Simulation summary

DFT-HSE06 run on HfPtIn5 (P4/mmm) finished: density of states within about 0.2 eV of the Fermi level = 0.338 states/eV per atom
DFT-r2SCAN run on orthorhombic V5CuC2 (Immm) finished: density of states within about 0.2 eV of the Fermi level = 0.610 states/eV per atom